First-principles data

1T-CoSe<sub>2</sub>, 2D form, 2 monolayers by TM -> work function 5.50 eV
NiSnBi, (11-20) film, about 8 Å thick (on the ordered crystal's own axes), with Sb for the outermost Sn by DFT-PBEsol -> work function 4.32 eV
MnP-type FeAs (Pnma), (001) surface, 5.9 Å film by HSEsol (remark: not the ground state; doubtful) -> work function 5.05 eV
(10-10) AuPd<sub>2</sub>Ba surface (R-3m, no. 166), film 4.0 angstroms in thickness by DFT-HSE06 -> work function 3.16 eV
HfTaGaC (P-3m1), (11-20) surface, 7.9 Å film by DFT-HSE06 -> work function 3.40 eV
Rh5Zn (P4/mmm), (101) surface, 10.5 Å film by EV93 -> work function 4.00 eV
(110) PtZr<sub>2</sub>Mg surface (P4mm, no. 99), film 9.4 angstroms in thickness by DFT-HSE06 -> work function 3.83 eV
(0001) Cu<sub>3</sub>Ni<sub>2</sub>Mg surface (R-3m, no. 166), film 18.8 angstroms in thickness by BLYP -> work function 3.79 eV
SnSiTe<sub>3</sub> (P-31m, no. 162), 2D form, 1-layer by N12 -> work function 4.57 eV
(100) Ni<sub>3</sub>CoFe<sub>2</sub> surface (Cmmm, no. 65), film 3.5 angstroms in thickness by r2SCAN+rVV10 -> work function 4.63 eV
(001) InScLa surface (P4/nmm, no. 129), film 7.8 angstroms in thickness by DFT-r2SCAN -> work function 2.50 eV
In<sub>6</sub>MgCa<sub>2</sub>, (10-10) slab, thickness ≈ 11 Å, indices referred to the ordered cell, Ga substituted for the outermost In by OFR2 -> work function 3.38 eV